Calculated properties

MnCo2Fe9 [P4/mmm, #123] by PET-OMat-S (machine-learned potential) => enthalpy of formation 0.07 eV/atom
AuAg4Zn4 [I4/mmm] by MACE-MPA-0 (machine-learned potential) (remark: doubtful: it relaxed to a cell whose proportions differ from the given one's by over 8%) => minimum optical phonon frequency ω_min at the Γ point (imaginary modes negative) 30.73 cm-1
WNi7 [Fm-3m], +1.6% uniaxial strain along [111] by r2SCAN (remark: doubtful) => maximum local spin moment 0.881 μB
Mo2Cr2C3 [C2/m, #12] by SevenNet-l3i5 (machine-learned potential) => V/N 10.9 Å³ per atom
MgCdHgS3 [C222_1, #20] by r2SCAN => modulus of rigidity (Hill average) 17.37 GPa, VRH-averaged elastic modulus E 47.50 GPa, Poisson's ratio νH in the Hill approximation 0.367, longitudinal sound velocity vl (polycrystalline) 4.121 km s⁻¹, transverse acoustic velocity vT in polycrystalline form 1.889 km s⁻¹
SrZn2Te3 [P-3m1, #164] by PBEsol => density of states within about 0.2 eV of the Fermi energy 0.252 states/eV per atom, modulus of rigidity (Hill average) 20.61 GPa, VRH-averaged elastic modulus E 54.50 GPa, elastic stiffness constant C11 72.67 GPa, elastic stiffness constant C12 40.95 GPa, elastic stiffness constant C13 35.55 GPa
MnB4 (manganese tetraboride) [Immm, #71], magnetic moments in a 120° spiral by r2SCAN+rVV10 => net spin moment 0.00 μ_B/atom
BaLuAgS3 [Cmcm, #63], (001) biaxial strain, ε = +0.5% by r2SCAN => electron band mass 0.64 mₑ